CaPtSi (P2₁/c), (010) facet, 5.7 Å thin film by r²SCAN => average nearest-neighbor distance 2.516 Å, extent of the slab's atomic coordinates along the surface normal 4.584 Å, shortest nearest-neighbor distance 2.285 Å
NiCu₂Zn₃ (P4/mmm), (101) facet, 10.4 Å thin film by r²SCAN => average nearest-neighbor distance 2.472 Å, extent of the slab's atomic coordinates along the surface normal 9.409 Å, shortest nearest-neighbor distance 2.417 Å
BaZnSi (P63/mmc), (11-20) surface, 8.6 Å film by r²SCAN => average nearest-neighbor distance 2.679 Å, extent of the slab's atomic coordinates along the surface normal 6.904 Å, shortest nearest-neighbor distance 2.337 Å
PbHfO₃ (P2₁/m), (010) facet, 5.1 Å thin film by HSE => average nearest-neighbor distance 2.057 Å, extent of the slab's atomic coordinates along the surface normal 4.189 Å, shortest nearest-neighbor distance 1.946 Å
MgPd₂As (Cmcm), (001) facet, 7.2 Å thin film by r²SCAN => average nearest-neighbor distance 2.531 Å, extent of the slab's atomic coordinates along the surface normal 6.046 Å, shortest nearest-neighbor distance 2.424 Å
FePt₄ (I4/m), (110) facet, 13.0 Å thin film by r²SCAN => average nearest-neighbor distance 2.655 Å, extent of the slab's atomic coordinates along the surface normal 11.76 Å, shortest nearest-neighbor distance 2.576 Å
In₂GeS (I-42d), (110) facet, 8.5 Å thin film by HSE => average nearest-neighbor distance 2.585 Å, extent of the slab's atomic coordinates along the surface normal 7.484 Å, shortest nearest-neighbor distance 2.547 Å
Nb₃Ru₄Cu (I4/mmm), (100) facet, 6.6 Å thin film by r²SCAN => average nearest-neighbor distance 2.585 Å, extent of the slab's atomic coordinates along the surface normal 4.549 Å, shortest nearest-neighbor distance 2.522 Å